Calculated properties

When a Fe-for-Hf substitution (Fe$_{\mathrm{Hf}}$) in zircon-type HfSiO$_4$ (charge 0, spin 3, about C1 symmetry, nucleus: O with 1 Si at 1.63 Å, 1 Fe at 1.99 Å and 1 Hf at 2.23 Å, 1.99 Å from the atom with the most spin, mean of 2 alike) is calculated with HSE06 (remark: the ground state is unsure), the principal ¹⁷O hyperfine value (smallest in size) is -9.91 MHz, the principal ¹⁷O hyperfine value (middle in size) is -11.2 MHz, the principal ¹⁷O hyperfine value (largest in size) is -16.1 MHz and the core-polarization part of the isotropic ¹⁷O hyperfine coupling is 1.81 MHz. When a C dangling bond (backed by three C, a C on a Si site of the top layer) with As in place of the C near the interface of SiO2 on the polar faces of 4H-SiC (model 4) (in the 4H-SiC, 1.1 Å away from interface 1 with SiO$_2$, Si face (0001)) is calculated with HSE06 (remark: one site in one model; one charge is only metastable; this method missed its lab check), the transition level above valence band of 4H-SiC (+2/+1) is -0.56 eV and the transition level above valence band of 4H-SiC (0/-2) is 4.01 eV. We ran r2SCAN on a self-supporting film (orientation (111), thickness 0.49 nm) of ScAl (space group Pm$\bar{3}$m, #221) (5 atomic planes, both outermost planes Al, [1$\bar{2}$1] transport at 300 K) (remark: not checked against measurements; partly reconstructed from the ideal cut; magnetic here, unlike the bulk, perhaps spuriously; functionals differ widely on its moments) and found that its ballistic conductance per width is 2.69 G₀/nm, its ballistic conductance per cross-sectional area is 0.428 ×10¹⁵ S/m², its ratio to the bulk's ballistic conductance per area is 1.12, its ratio to the bulk's conductivity (at the same constant relaxation time) is 0.704 and its share of the ballistic conductance in the majority spin channel is 45 %. We ran a mean-field microkinetic model on optB88-vdW//rev-vdW-DF2 (worse than guessing on published processes) on thermal ALD of Ir on Ir(111) from Ir(hfac)(CO)2, then HCHO (doses: 10 Pa for 2 s then 100 Pa for 10 s, with 5 s purges, hfac: hexafluoroacetylacetonate) (remark: this model missed its lab check; the model has no sink for the precursor's carbon, so any that stays limits growth; no growth of Ir, with solid C favoured; that may be false, as this functional puts deposition too far uphill; not yet steady) and found that its net Ir growth per cycle (200 °C) is 0.11 atoms/nm². We ran RPBE//rev-vdW-DF2 on SiH$_2$Cl$_2$(ads) → SiH$_2$Cl(ads) + Cl(ads) on Mo$_3$Si(110) (Si termination, Mo precoverage 17.7 nm⁻²) (simulation cell of 1.35 nm² in the surface plane) (remark: an adsorbed state may be short-lived; it may split as it lands; a reactant or product has no intact minimum; further bonds break past the saddle) and found that its activation barrier from the adsorbed reactant is 0.04 eV. When the vacancy-H pair (Vac$_{\mathrm{As}}$–H$_{\mathrm{i}}$) in zinc-blende AlAs (charge +2, C3v symmetry, local vibrational mode: the 2nd highest of 3, a bend or wag of H across its bond to Al, 2-fold degenerate) is calculated with r2SCAN, the harmonic wavenumber is 543 cm-1 and the harmonic wavenumber (64-site cell, one k-point) is 544 cm-1. We ran r2SCAN on C on B's site next to interstitial H in BN (space group F-43m) (charge -2, C1 but nearly Cs symmetry, local vibrational mode: the 2nd highest of 3, a bend or wag of H across its bond to C) and found that its share of the mode's kinetic energy (on the defect's H) is 0.90, its share of the mode's kinetic energy (on an N 1.47 Å from the defect's C, the higher in share of 2 such) is 0.04, its share of the mode's kinetic energy (on an N 1.47 Å from the defect's C, the lower in share of 2 such) is 0.03 and its angle of the motion from a ⟨110⟩ direction (for the defect's H) is 3 degrees. We ran LAK on r²SCAN+rVV10 geometries on Sb-doped 2H-WS$_2$ (P63/mmc) with 2.08% of S sites substituted (7.7×10²⁰ cm⁻³) (bulk layered structure, periodically repeated neutral impurities, r2SCAN+rVV10 lattice of the pure host, spin-orbit coupling not included) (remark: the same calculation in HSE06 missed its lab check) and found that its optical effective mass (undoped host with as many holes in rigid bands) is 0.776 m_e and its unscreened plasma energy (undoped host with as many holes in rigid bands) is 1.17 eV. When Ge on Al's site next to interstitial N in wurtzite AlN (space group P63mc) (charge +1, spin 1/2, about Cs symmetry, nucleus: Al with 5 N at 1.91 to 2.22 Å, 3.22 Å from the atom with the most spin) is calculated with HSE06 (remark: the isotropic part lacks core polarization), the principal ²⁷Al hyperfine value (smallest in size) is -5.02 MHz, the principal ²⁷Al hyperfine value (middle in size) is -5.74 MHz and the principal ²⁷Al hyperfine value (largest in size) is -6.32 MHz. We ran r2SCAN on an O atom (bonded to 2 Ga and 1 Zn at 1.84 to 1.98 Å) in a-Ga-Zn-O (cation ratio Ga:Zn = 1:2) (non-defective cell, melt-quench realization 7) (remark: such values missed their lab check; a learned potential made the glass) and found that its quadrupole coupling C_Q of ¹⁷O is 4.68 MHz and its field-gradient asymmetry η is 0.42. When the reaction SiCl4 → SiCl3* + Cl* (dissociative adsorption) on clean anatase-TiO$_2$(101) (periodic cell with a 1.16 nm² cross section) is calculated with r²SCAN+rVV10, the change in the cell's outward dipole (with the products adsorbed, from the surface before the step) is -0.12 e Å. We ran RPBE on N on S's site next to N on S's site in 2H-MoS2 (space group P63/mmc) (2H polytype, at the measured lattice, charge 0, D3h symmetry, local vibrational mode: the 2nd highest of 4, 2-fold degenerate) (remark: the structure may be metastable in r2SCAN) and found that its harmonic wavenumber is 659 cm-1. We ran rev-vdW-DF2 on SiH4 adsorbed on Si-terminated tetragonal MoSi2(112) precovered with 4.0 PF3 per nm² (1.24 nm² cell) (remark: the surface itself rearranges; the layer rearranges into a lower form than its reference; an adsorbed state may be short-lived; the layer has a lower arrangement that the search missed; the search may have missed a lower arrangement of the layer) and found that its net Bader charge on the adsorbate is 0.07 e, its work function change on adsorption is -0.35 eV and its highest harmonic wavenumber of the adsorbate is 2211 cm-1. We ran RPBE on r²SCAN geometries on Cr on Si's site in NiSi (space group Pnma) (remark: not checked against measurements) and found that its solution energy (against bulk Cr and bulk Si) is 1.76 eV. We ran HSE06 on fluorine incorporated in place of oxygen in an amorphous In-Zn-O network (In-to-Zn ratio of 2 to 1) (O site, original bond lengths 1.90 Å (Zn), 2.05 Å (In), 2.08 Å (In)) (remark: a learned potential made the glass; not checked against measurements; one site in one model; includes a lasting rearrangement of the glass) and found that its Fermi level, counted upwards from the conduction band minimum, at which the ion takes two electrons and parts into a neutral O vacancy and a distant ion (charge +1) is 0.69 eV. When the N_O defect near the Al$_2$O$_3$-on-GaN(0001) interface (1.8 Å into the amorphous Al2O3 from interface 2, the N face, (000-1), of GaN against Al2O3, at a site bonded to 3 Al, Fermi level at the VBM of GaN, against N2 molecules and O2 molecules) is calculated with HISS (remark: one site in one model; the defect moves or rebonds away from this site; not checked against measurements), the formation energy (charge -1) is 6.83 eV. When the reaction ZrCl4* + Al* → ZrCl3* + AlCl* on Al-terminated D023-ZrAl3(110) is calculated with harmonic transition-state theory on r²SCAN+rVV10//rev-vdW-DF2 (remark: the same calculation in rev-vdW-DF2 missed its lab check on barriers; the saddle is only one stage's, and another may be higher; the barrier may be too low, as DFT didn't follow the whole path; DFT didn't follow the whole path), the log10 of the forward rate constant in s⁻¹ (200 °C, per site at unit coverages) is 0.4, the log10 of the forward rate constant in s⁻¹ (300 °C, per site at unit coverages) is 2.6, the log10 of the forward rate constant in s⁻¹ (400 °C, per site at unit coverages) is 4.1 and the log10 of the backward rate constant in s⁻¹ (300 °C, per site at unit coverages) is 8.8. When Sn on C's site next to interstitial C in C (space group Fd-3m) (charge -2, Cs symmetry, local vibrational mode: the 4th highest of 6 found about its light atoms, mostly of atoms other than the defect's C) is calculated with r2SCAN (remark: the defect has a further local mode, which wasn't calculated), the isotope shift of the harmonic wavenumber (¹³C in place of ¹²C at a C 1.32 Å from the defect's C) is -26.2 cm-1. We ran RPBE-D3//r²SCAN+rVV10 on SiH2I2 adsorbed on Si0.5Ge0.5(100), with OH on each dimer's Si and H on its Ge, on alternate sides of the row (coverage 0.82 per nm², reacted: split into SiH2I (on Ge) and I (on Si), 1 I-Si bond opened) (remark: not checked against measurements; one random arrangement of the alloy; other products may be lower) and found that its reactive adsorption energy from the gas (negative if exothermic) is -0.65 eV. When F substituting for one Ru atom in the first layer of the Ru(10$\bar{1}$1) surface (F moves off-site on relaxation) is calculated with rev-vdW-DF2, the height of F above the clean surface's top atoms is 1.42 Å, the displacement of F from the lattice site is 2.31 Å, the distance from F to the nearest Ru is 2.09 Å, the Bader charge of F is -0.62 e and the largest displacement of a host atom is 0.08 Å. When an O atom (bonded to 3 In and 1 Ga; 3.92 Å from the defect) at interstitial H (charge +1; as a hydroxyl; nearest metals In at 2.6 Å, In at 2.8 Å, In at 2.8 Å, Ga at 3.3 Å and In at 3.6 Å) in a-In-Ga-O (cation ratio In:Ga = 2:1) is calculated with r2SCAN (remark: such values missed their lab check; a learned potential made the glass), the quadrupole coupling C_Q of ¹⁷O is -3.75 MHz and the field-gradient asymmetry η is 0.20. We ran transition-state theory on HSE06-D3(BJ)//r²SCAN+rVV10 on the ligand transfer O* + SOF2 → O-SOF* + F*, which hands F to a top Mo atom (originally bonded to 6 O) on pristine α-MoO$_3$(010) (lateral cell area of 1.29 nm²) (remark: not checked against measurements; the slab may be too thin) and found that its log10 of the rate of crossing the barrier in s⁻¹ (from the gas at 1 Torr, per free site, 150 °C) is -20.9, its log10 of the rate of crossing the barrier in s⁻¹ (from the gas at 1 Torr, per free site, 250 °C) is -16.7, its log10 of the rate of crossing the barrier in s⁻¹ (from the gas at 1 Torr, per free site, 350 °C) is -13.8, its log10 of the rate constant of crossing the barrier in s⁻¹ (from the adsorbed state, 150 °C) is -11.5, its log10 of the rate constant of crossing the barrier in s⁻¹ (from the adsorbed state, 250 °C) is -7.0 and its log10 of the rate constant of crossing the barrier in s⁻¹ (from the adsorbed state, 350 °C) is -4.0. When the aqueous oxidation of the Si-Si bond of Si(SiH3)2F-SiH3 (a cluster model of silicon) by H2SO5 (3 further explicit waters, etchant at 1 mol/L, its parts already together, multistep oxidation) is calculated with ωB97M-V/C-PCM//B3LYP-D4 (remark: this method missed its lab check), the Gibbs energy barrier at 25 °C (largest rise from the reactants or any minimum reached first) is 125.0 kJ/mol and the log10 of the Eyring rate per bond in s⁻¹ (25 °C, 1 mol/L of preassociated etchant) is -9.1. We ran PBEsol on randomly distributed Zn_Cu substitutional defects in Cu (space group Fm$\bar{3}$m, #225) (defect-to-lattice-site ratio 12.0:100) and found that its root-mean-square displacement of the atoms from their lattice sites is 0.02 Å and its largest principal strain against the perfect crystal at equal volume (in any cell, uncertain by up to 2 points) is 0.1 %.